Formula	Case	Functional	Remark	Result
gaseous WSCl3⁻	triplet, anion of: trichlorosulfidotungsten	B2GP-PLYP-D3(BJ)//ωB97X-D3(BJ)	the singlet is spin-contaminated, so the true gap is probably about twice this	electronic energy difference (singlet minus triplet) 0.26 eV
gaseous Si(OSiH3)⁻	triplet, anion of: (siloxo)silicon	ωB97M-V//ωB97X-D3(BJ)	the singlet is spin-contaminated, so the true gap is probably about twice this	electronic energy difference (singlet minus triplet) 0.24 eV
gaseous RhF6⁻	triplet, anion of: rhodium hexafluoride	PBE0-D3(BJ)//ωB97X-D3(BJ)	the singlet is spin-contaminated, so the true gap is probably about twice this	electronic energy difference (singlet minus triplet) 0.28 eV
gaseous IrHF⁺	triplet, cation of: fluorohydridoiridium	r²SCAN-D4//ωB97X-D3(BJ)	the singlet is spin-contaminated, so the true gap is probably about twice this	electronic energy difference (singlet minus triplet) 0.24 eV
gaseous Ti(C5Me5)⁺	triplet, cation of: (pentamethylcyclopentadienyl)titanium	r²SCAN-D4//ωB97X-D3(BJ)	the singlet is spin-contaminated, so the true gap is probably about twice this	electronic energy difference (singlet minus triplet) 0.40 eV
gaseous ReI4⁺	triplet, cation of: rhenium tetraiodide	ωB97M-V//ωB97X-D3(BJ)	the singlet is spin-contaminated, so the true gap is probably about twice this	electronic energy difference (singlet minus triplet) 0.24 eV
gaseous Sn(NEtMe)⁻	triplet, anion of: (ethylmethylamido)tin	PBE0-D3(BJ)//ωB97X-D3(BJ)	the singlet is spin-contaminated, so the true gap is probably about twice this	electronic energy difference (singlet minus triplet) 0.17 eV
gaseous Mo(O)Et⁻	triplet, anion of: ethyloxomolybdenum	B2GP-PLYP-D3(BJ)//ωB97X-D3(BJ)	the singlet is spin-contaminated, so the true gap is probably about twice this; a ground state's spin is unsure; spin-contaminated	electronic energy difference (singlet minus triplet) 0.25 eV
gaseous Zr(NEt2)⁻	triplet, anion of: (diethylamido)zirconium	r²SCAN-D4//ωB97X-D3(BJ)	the singlet is spin-contaminated, so the true gap is probably about twice this	electronic energy difference (singlet minus triplet) 0.21 eV
gaseous RhCl	name: rhodium monochloride	ωB97M-V//ωB97X-D3(BJ)	the singlet is spin-contaminated, so the true gap is probably about twice this	electronic energy difference (singlet minus triplet) 0.25 eV
gaseous V(OiPr)3	name: triisopropoxovanadium	B2GP-PLYP-D3(BJ)//ωB97X-D3(BJ)	the singlet is spin-contaminated, so the true gap may differ much	electronic energy difference (singlet minus triplet) 0.32 eV
gaseous WH5⁺	triplet, rearranged, cation of: tungsten pentahydride	ωB97M-V//ωB97X-D3(BJ)	-	electronic energy difference (singlet minus triplet) 0.18 eV
gaseous W(NtBu)	name: (tert-butylimido)tungsten	r²SCAN-D4//ωB97X-D3(BJ)	the singlet is spin-contaminated, so the true gap is probably about twice this	electronic energy difference (singlet minus triplet) 0.00 eV
gaseous WCl4Br⁻	triplet, anion of: bromotetrachlorotungsten	ωB97M-V//ωB97X-D3(BJ)	the singlet is spin-contaminated, so the true gap is probably about twice this	electronic energy difference (singlet minus triplet) 0.34 eV
gaseous Rh(CNMe)⁺	triplet, cation of: (methyl isocyanide)rhodium	PBE0-D3(BJ)//ωB97X-D3(BJ)	the singlet is spin-contaminated, so the true gap is probably about twice this	electronic energy difference (singlet minus triplet) 0.25 eV
gaseous Co(O)H2⁻	triplet, anion of: dihydridooxocobalt	B2GP-PLYP-D3(BJ)//ωB97X-D3(BJ)	the singlet is spin-contaminated, so the true gap is probably about twice this; a ground state's spin is unsure; spin-contaminated	electronic energy difference (singlet minus triplet) 0.45 eV
gaseous IrCp(OH2)	name: aqua(cyclopentadienyl)iridium	r²SCAN-D4//ωB97X-D3(BJ)	a ground state's spin is unsure	electronic energy difference (singlet minus triplet) 0.21 eV
gaseous WCl5(NHMe2)⁻	triplet, anion of: pentachloro(dimethylamine)tungsten	ωB97M-V//ωB97X-D3(BJ)	the singlet is spin-contaminated, so the true gap is probably about twice this	electronic energy difference (singlet minus triplet) 0.33 eV
gaseous AuI2⁺	triplet, cation of: gold diiodide	PBE0-D3(BJ)//ωB97X-D3(BJ)	the singlet is spin-contaminated, so the true gap is probably about twice this; a ground state's spin is unsure	electronic energy difference (singlet minus triplet) 0.05 eV
gaseous WF2Cl3⁻	triplet, anion of: trichlorodifluorotungsten	r²SCAN-D4//ωB97X-D3(BJ)	the singlet is spin-contaminated, so the true gap is probably about twice this	electronic energy difference (singlet minus triplet) 0.29 eV
gaseous OsF3⁺	triplet, cation of: osmium trifluoride	r²SCAN-D4//ωB97X-D3(BJ)	the singlet is spin-contaminated, so the true gap is probably about twice this	electronic energy difference (singlet minus triplet) 0.33 eV
gaseous Mo(iPrCp)H2⁺	triplet, rearranged, cation of: dihydrido(isopropylcyclopentadienyl)molybdenum	r²SCAN-D4//ωB97X-D3(BJ)	-	electronic energy difference (singlet minus triplet) 0.17 eV; E_elec(S = 2) − E_elec(S = 1) 0.31 eV
gaseous PtF⁺	triplet, cation of: platinum monofluoride	B2GP-PLYP-D3(BJ)//ωB97X-D3(BJ)	the singlet is spin-contaminated, so the true gap may differ much; a ground state's spin is unsure	electronic energy difference (singlet minus triplet) 0.14 eV
gaseous Mo(CO)(PH3)	name: carbonyl(phosphine)molybdenum	ωB97M-V//ωB97X-D3(BJ)	the singlet is spin-contaminated, so the true gap is probably about twice this; a ground state's spin is unsure; the neutral has a lower form	electronic energy difference (singlet minus triplet) 0.26 eV